Simulation summary

Within MS-B86bl, Ca2RuAgO6 (R3) is found to have a max. atomic spin moment m_s of 1.328 Bohr magnetons.
A neutral In vacancy in InAl3P3Sb (R3m) (32-atom cell) was studied in r²SCAN, where its max. atomic spin moment m_s equals 0.376 Bohr magnetons.
A film with its surfaces parallel to the (100) planes of Cs2MoOF5 (around 10 Å thick, {110} surface in the parent cubic setting, substitutional Cl on the outermost F sites) was studied in r²SCAN, where its max. atomic spin moment m_s equals 0.533 Bohr magnetons.
Within GGA-PBEsol, Ba4MnTaO8 (Cmmm) is found to have a max. atomic spin moment m_s of 3.558 Bohr magnetons.